Computed values

Mg$_{7}$Si$_{8}$O$_{22}$(O$_{2}$) (space group #12) by DFT (r2SCAN) → B$_{0}$ 93 GPa
Li$_{2}$CuSb (space group #216) by r²SCAN+rVV10 → B$_{0}$ 59 GPa
K$_{3}$NaRu$_{2}$O$_{8}$ (space group #15) by DFT (r2SCAN) → B$_{0}$ 30 GPa
Er$_{2}$Cu$_{9}$Ti$_{12}$O$_{36}$ (space group #147) by r²SCAN+U → B$_{0}$ 230 GPa
SrCuO2 (space group Cmcm) by r²SCAN+U → B$_{0}$ 101 GPa
AgCuZnSnTe$_{4}$ (space group #82) by r²SCAN+rVV10 → B$_{0}$ 50 GPa
Ta$_{2}$MnAl$_{3}$ (space group #194) by DFT (r2SCAN) → B$_{0}$ 161 GPa
ZnC3O3N5H5 (space group Cc) by r²SCAN+rVV10 → B$_{0}$ 37 GPa